DFT results

We ran RPBE on the (111) surface of La2Tm3Ru2 (space group P-1) and found that its RPBE ΔE_ads(*N) is -1.74 eV.
We ran DFT-PBEsol on a neutral Hf vacancy defect (Vac_Hf) in tetragonal Hf2Sb (space group I4/mmm) and found that its ΔM_tot per vacancy is 0.00 μB.
We ran DFT-r2SCAN on orthorhombic CsRuRh3GeAs2 (space group Cmmm) and found that its computed band gap Eg is 0.0 eV.
We ran G₀W₀@r2SCAN (with r2SCAN's spin-orbit coupling added) on monoclinic LiGaSe2 (space group P2/m) and found that its computed min. direct gap (G0W0, incl. SOC) is 2.81 eV and its computed ΔEg (direct minus fundamental, SOC-corrected G0W0) is 0.00 eV.
We ran r2SCAN, Reuss's bound at 300 K on Ba31O30(OH)Br (space group P1) and found that its r2SCAN-calculated K_Reuss at room temperature is 61.1 GPa.
We ran r2SCAN+rVV10 on orthorhombic NaLiNb2Te4 (space group Pnnm) and found that its ρ is 6.28 g/cm³, its signed distance to the hull of all other phases (positive above) is 26 meV/atom and its cohesive energy Ec is 4.03 eV/atom.
We ran DFT-r2SCAN on tetragonal Ni3Rh2AgGa4Bi (space group P4/nmm) and found that its G is 40 GPa and its E is 109 GPa.
We ran r2SCAN+rVV10 on the orthorhombic Cs3YRu4Si2P2(010) surface (space group Cmcm) (alternate slab termination) and found that its surface energy γ is 0.1 J/m^2.